DFT results

Re-substituted 2H-MoTe2 (P63/mmc, 4.17% of Mo replaced, N_Re = 5.4×10²⁰ cm⁻³), bulk layered crystal, periodic array of neutral dopants, at the undoped r2SCAN+rVV10 lattice, site symmetry mm2, no spin-orbit coupling by LAK on r2SCAN+rVV10 geometries (remark: not checked against measurements; another form is close in energy, and other methods may prefer it) => Re-projected weight of the conduction-band edge 3.5 %, energy of the minority-spin conduction band edge relative to the majority-spin edge 0.019 eV